Formula, Space group, Functional, C13 [GPa], C33 [GPa], C44 [GPa], Hill-averaged Poisson ratio, Longitudinal acoustic velocity (polycrystalline average) [km/s], Shear sound speed (polycrystalline) [km/s]
CuZn2AlTe4, No. 121, PBEsol, 43.26, 75.13, 33.47, 0.299, 3.961, 2.119